Simulation summary

revTPSS run on ZB gallium(III) arsenide (110) surface, thickness t = 8.0 Å finished: E_vac − E_VBM = 4.98 eV; vs expt.: ionisation energy = 5.5 eV (zinc blende, single crystal, (110) face, cleaved in UHV)
PET-OMat-S (machine-learned potential) run on ScInAlAs3 [P3m1], neutral As interstitial, 24-atom cell, from the pure elements finished: formation energy E_f = 1.28 eV
r2SCAN run on titanium vanadium oxide (TiVO4) [Cmmm, no. 65], (010) surface, thickness t = 13.1 Å finished: net spin moment = 0.17 Bohr magnetons per atom
PBE run on ordered W0.5Mo0.5Si2 (100) surface [C2/m, no. 12], thickness t = 3.9 Å (remark: doubtful: it includes the strain energy of another functional's geometry) finished: E_surf = 2.48 J m-2
HSE06@PBE run on sodium tin phosphide (NaSnP) [P63mc, no. 186], (11-20) surface, thickness t = 7.7 Å finished: E_vac − E_VBM = 4.00 eV
MACE-MPA-0+D3(BJ) (machine-learned potential) run on Hf2SnS3O3, isolated sheet finished: ΔE_mix vs. isostructural 2D Hf2SnS6 and 2D Hf2SnO6 = 19.39 meV/atom
PBE+D3(BJ) run on ordered Ta0.25Nb0.75NBr [P3m1, no. 156] finished: V/N = 17.2 Å3/atom
PBEsol run on HfZrO4 [P-421m], neutral Zr vacancy, 24-atom cell finished: largest atomic spin magnetic moment = 0.579 Bohr magnetons
SCAN run on Li4SrN2 [I41/amd], (110) surface, 6.7 Å film finished: computed VBM–CBM gap = 0.00 eV
r2SCAN run on wolframite InTaO4 [P2/c], neutral In-on-Ta antisite, 24-atom cell, from the pure elements (remark: doubtful: it includes the strain energy of another functional's geometry) finished: formation energy E_f = 9.71 eV
PBEsol run on ordered GaP0.875As0.125 [F-43m, no. 216], substitutional Si impurity at the P site (Si_{P}) (site 2 of 2), 7.14% Si substitution finished: computed maximum bandgap in the neighbourhood of the Fermi energy = 1.119 eV, computed gap between the highest occupied and lowest unoccupied levels = 0.000 eV
WC run on rutile hafnia (001) surface [P42/mnm, no. 136], thickness t = 11.2 Å finished: electron affinity = 1.93 eV; vs expt.: HfO2 (phase not stated): electron affinity = 2.5 eV
LDA run on beta-Ga2O3 [C2/m] finished: computed VBM–CBM gap = 2.32 eV; vs expt.: band gap = 4.9 eV (bulk)
SevenNet-0 (machine-learned potential) run on B2 cobalt aluminide (110) surface, thickness t = 12.0 Å finished: E_surf = 1.99 J m-2
PET-OMAD-S (machine-learned potential) run on SnGe2Te3 [Cm, no. 8], substitutional Sb impurity at the Sn site (Sb_{Sn}), sublattice concentration 1/4 finished: substitutional energy = 0.53 eV
PBE0@PBE run on w-boron nitride (10-10) surface [P63mc, no. 186], thickness t = 8.8 Å finished: E_vac − E_VBM = 7.57 eV
PBEsol+D3 run on NaAsF6 [Fm-3m], (001) surface, 12.1 Å film finished: E_surf = 0.17 J m-2
PBEsol run on EuGe2-type calcium disilicide, neutral C at an interstitial site (C_{i}), simulation box of 27 atoms finished: density of states N(E) averaged over approximately E_F ± 0.4 eV = 0.226 states/eV per atom
revPBE+D3 run on ordered Ga0.5Al0.5N [Cm, no. 8], substitutional B impurity at the Ga site (B_{Ga}) (site 1 of 2), sublattice concentration 1/8 finished: computed maximum bandgap in the neighbourhood of the Fermi energy = 3.039 eV, computed gap between the highest occupied and lowest unoccupied levels = 3.039 eV
MACE-MPA-0 (machine-learned potential) run on BaScAlB2O7 [R3, no. 146] finished: speed of sound (shear waves, polycrystal) = 2.466 km s⁻¹, Debye temperature from elastic wave velocities = 325.8 K
PBEsol run on Co, (111) film, about 10 Å thick, with Fe for the outermost Co finished: computed VBM–CBM gap = 0.00 eV
HSE06@PBE run on PdF4 [I41md] finished: computed maximum bandgap in the neighbourhood of the Fermi energy = 2.818 eV, computed gap between the highest occupied and lowest unoccupied levels = 2.818 eV
PBE run on Li2Sr2Mg2O5 [P-3m1], neutral Sr vacancy, 33-atom cell finished: computed maximum bandgap in the neighbourhood of the Fermi energy = 3.695 eV, computed gap between the highest occupied and lowest unoccupied levels = 0.000 eV
PBE run on Ba3SrNb2O9 [P-3m1], W substituting for Nb, 1 in 4 finished: a = 5.990 Å, unit-cell edge length c = 7.683 Å, doped-site bond distance d_avg, averaged over the 3 nearest neighbours = 1.904 Å, relative change in volume per atom = -1.154 %
PBE run on cubic aluminum nitride (110) surface [F-43m, no. 216], thickness t = 15.6 Å finished: E_vac − E_VBM = 5.65 eV; vs expt.: AlN (P63mc): ionisation energy = 9.5 eV (air-exposed epitaxial film, unchanged after sputter and anneal, synchrotron ARUPS)
PBEsol run on ordered Ta0.5Nb0.5P2 [Cm, no. 8], neutral Ta on the Nb site (Ta_{Nb}), simulation box of 36 atoms finished: average displacement of first-nearest-neighbor atoms away from the defect site = 0.000 Å, maximum host-atom displacement Δr_max = 0.004 Å
PBE run on Co3NiCu intermetallic [Imm2, no. 44], (010) surface, thickness t = 7.1 Å finished: computed VBM–CBM gap = 0.00 eV
rev-vdW-DF2 run on iron cobalt telluride (FeCoTe2) [P-4m2, no. 115], isolated sheet, 1L (remark: doubtful) finished: ΔE_f = 0.05 eV atom⁻¹
r2SCAN run on lanthanum scandium aluminum oxide (LaScAl2O6) [Imm2, no. 44], (100) surface, thickness t = 8.0 Å finished: average nearest-neighbour interatomic distance = 1.944 Å, z_max − z_min of the slab's atomic positions = 7.341 Å, separation of the closest pair of atoms = 1.783 Å
PBEsol run on indium copper oxide (InCu3O2) [R-3m, no. 166], (0001) surface, thickness t = 9.7 Å finished: E_surf = 0.17 J m-2
PBE run on Cd5ZnS2Se4 [P3m1, no. 156], neutral Se on the S site (Se_{S}) (site 2 of 2), supercell size: 36 atoms, reference: pure elements (remark: doubtful: it includes the strain energy of another functional's geometry) finished: formation energy E_f = 0.17 eV
WC run on half-Heusler TaFeSb [F-43m] (remark: doubtful: it includes the strain energy of another functional's geometry) finished: ΔE_f = -0.24 eV atom⁻¹